Computed values

crystal & symmetry & method & result \\
\hline
TlZnPdF$_{6}$ & Imma & r²SCAN & magnetic moment 0.00 μB per atom \\
InGa2Ge2 & I4/mmm & r²SCAN & states at the Fermi level 0.31 per eV per atom \\
CrSb$_{3}$(PO$_{4}$)$_{6}$ & R3 & r²SCAN+U shifted to the HSE06 gap & refractive index at 589 nm (across c) 1.68; refractive index at 589 nm (along c) 1.66 \\
La2RuIr3As4 & P-4m2 & r²SCAN & states at Fermi level with spin-orbit coupling 0.40 per eV per atom \\
BiN$_{3}$S$_{4}$Cl$_{4}$ & P-1 & r²SCAN+rVV10 & mean Bader basin volume (Bi) 21.0 Å³; mean Bader basin volume (N) 15.9 Å³; mean Bader basin volume (S) 19.7 Å³; mean Bader basin volume (Cl) 32.8 Å³ \\
Ba$_{2}$Au$_{6}$GaGe & Immm & r²SCAN & mean Bader basin volume (Ba) 27.5 Å³; mean Bader basin volume (Au) 28.1 Å³; mean Bader basin volume (Ga) 12.9 Å³; mean Bader basin volume (Ge) 14.9 Å³ \\
Pt$_{5}$IrSe$_{12}$ & C2/m & r²SCAN+rVV10 & electrons per atom (filled shells, Pt 5d) 8.4; band centre from the Fermi level (filled shells, Pt 5d) -4.08 eV; electrons per atom (filled shells, Ir 5d) 7.7; band centre from the Fermi level (filled shells, Ir 5d) -2.58 eV; electrons per atom (filled shells, Se 4p) 4.3; band centre from the Fermi level (filled shells, Se 4p) -3.57 eV \\
Np(BH$_{4}$)$_{3}$ & Fm-3c & r²SCAN shifted to the HSE06 gap & refractive index at long wavelengths 1.64; electronic permittivity 2.69; refractive index at 589 nm 1.68; Abbe number 21; onset of direct absorption at 1 per μm 3.55 eV; theoretical onset above band gap 0.07 eV \\
CaNiIn2 & Cmcm & r²SCAN & field gradient Vzz (Ca) 2.20 ×10²¹ V/m²; field gradient's asymmetry (Ca) 0.84; quadrupole coupling size (Ca) 2.17 MHz; highest NQR line (Ca) 0.431 MHz; field gradient Vzz (Ni) -1.98 ×10²¹ V/m²; field gradient's asymmetry (Ni) 0.31 \\
ScPdAgAu & I-4m2 & r²SCAN & volume 17.0 Å³ per atom \\
Pd7GeSb2 & I4/mmm & r²SCAN & theoretical band gap 0.00 eV \\
C$_{4}$H$_{4}$CoN$_{2}$O$_{10}$V$_{4}$ & P2$_{1}$/m & r²SCAN+rVV10 & magnetisation 0.21 T \\